First-principles data

At the PBEsol+SOC level, TiCoNiCu (space group #99) shows a magnetic moment of 0.0 μ_B/atom.

At the r2SCAN meta-GGA level, Eu2Cu3AuGe4 (space group C222) shows a magnetic moment of 1.4 μ_B/atom.

At the DFT (PBEsol) level, a (11$\bar{2}$0)-oriented surface of hcp nickel (thickness t = 6.1 Å) shows a magnetic moment of 0.7 μ_B/atom.

At the r2SCAN+rVV10 level, a sheet of CrSb$_3$S$_8$ (space group #166) (2 ML) shows a magnetic moment of 0.1 μ_B/atom.

At the HSEsol level, Ca$_2$VO$_4$ (space group #55) shows a magnetic moment of 0.1 μ_B/atom.

At the HSE06 hybrid DFT level, a (100)-oriented surface of GdPt$_2$Ge$_2$ (space group #129) (thickness t = 4.3 Å) shows a magnetic moment of 1.4 μ_B/atom.

According to r2SCAN meta-GGA, CaMnFeGe$_2$ (space group #119) has a magnetic moment of 0.8 μ_B/atom.

According to r2SCAN+rVV10, the (100) surface of MoCo3 (space group Pmmn) (4.0 Å film) (remark: doubtful) has a magnetic moment of 0.8 μ_B/atom.

According to DFT-LDA, FeNi$_3$B$_2$ (space group #42) has a magnetic moment of 0.4 μ_B/atom.

According to r2SCAN meta-GGA, the (110) surface of VGaO3 (space group Cmcm) (9.0 Å film) (remark: not the ground state; doubtful: the cell's symmetry or starting geometry may have kept it from a lower structure) has a magnetic moment of 0.3 μ_B/atom.

According to DFT (PBEsol), a (101)-oriented surface of ThCr2Si2-type Ba-122 (thickness t = 3.7 Å) has a magnetic moment of 0.9 μ_B/atom.

At the r2SCAN meta-GGA level, a (100)-oriented surface of Fe$_3$Pt$_2$Ni (space group #12) (thickness t = 19.2 Å) shows a magnetic moment of 1.8 μ_B/atom.

At the HSE06 hybrid DFT level, a (0001) film of Rh2Co (about 13 Å thick ({111} on the underlying cubic axes), with Ag for the outermost Rh) (remark: doubtful) shows a magnetic moment of 1.0 μ_B/atom.

According to MS-B86bl, a (110)-oriented surface of TiMnRuAl (space group #216) (thickness t = 6.3 Å) (remark: doubtful) has a magnetic moment of 0.7 μ_B/atom.

At the DFT-LDA level, the (11-20) surface of Fe6Co (space group R-3) (5.2 Å film) shows a magnetic moment of 2.5 μ_B/atom.

At the r2SCAN meta-GGA level, NaTiAlTaO6 (space group R3) shows a magnetic moment of 0.1 μ_B/atom.

According to r2SCAN meta-GGA, BaGd$_2$PdO$_5$ (space group #127) has a magnetic moment of 1.6 μ_B/atom.

According to HSE06 hybrid DFT, neodymium scandate (space group #62) has a magnetic moment of 0.6 μ_B/atom.

At the r2SCAN+rVV10 level, a (100)-oriented surface of WFe$_2$Ni (space group #119) (thickness t = 7.2 Å) shows a magnetic moment of 1.1 μ_B/atom.

At the HSE06 hybrid DFT level, a (110) film of SrMnZrN$_3$ (ca. 9 Å thick, in the ordered crystal's own setting, outermost Sr sites occupied by Pb) shows a magnetic moment of 0.4 μ_B/atom.

According to r2SCAN meta-GGA, a (100)-oriented surface of IrNi$_5$ (space group #12) (thickness t = 15.0 Å) has a magnetic moment of 0.8 μ_B/atom.

At the DFT-LDA level, MnFe$_6$Ge$_6$ (space group #191) shows a magnetic moment of 0.9 μ_B/atom.

According to HSE06 hybrid DFT, a (001)-oriented surface of UPO$_4$Cl (space group #63) (thickness t = 7.0 Å) has a magnetic moment of 0.3 μ_B/atom.

At the r2SCAN meta-GGA level, a (100)-oriented surface of Pt$_4$Ni$_3$Sn (space group #139) (thickness t = 9.7 Å) shows a magnetic moment of 0.4 μ_B/atom.

According to r2SCAN+rVV10, a (11$\bar{2}$0)-oriented surface of RbFeO$_6$I (space group #149) (thickness t = 10.1 Å) (remark: doubtful: the run may have ended in a false, metastable or unconverged electronic or spin state) has a magnetic moment of 0.4 μ_B/atom.

At the GAM level, Ru2IrCo2 (space group Cm) shows a magnetic moment of 0.8 μ_B/atom.

According to HISS, a (111)-oriented surface of Rb$_2$MnI$_6$ (space group #225) (thickness t = 12.8 Å) has a magnetic moment of 0.3 μ_B/atom.

At the HSE06 hybrid DFT level, a (001)-oriented surface of potassium hexabromoosmate(IV) (space group #12) (thickness t = 17.8 Å) shows a magnetic moment of 0.2 μ_B/atom.

According to optB88-vdW, MgInVCl$_6$ (space group #149) has a magnetic moment of 0.2 μ_B/atom.

At the DFT (PBEsol) level, the (311) surface of CrIr3 (space group Pm-3m) (4.6 Å film) shows a magnetic moment of 0.1 μ_B/atom.

According to r2SCAN meta-GGA, a (101)-oriented surface of CoPd$_4$Al$_5$ (space group #123) (thickness t = 5.8 Å) has a magnetic moment of 0.1 μ_B/atom.

At the TASK level, KRbCoF$_6$ (space group #216) shows a magnetic moment of 0.6 μ_B/atom.